Computed values

K2MnPdF6 (Fm-3m) by r²SCAN+U -> V/N 15 Å^3/atom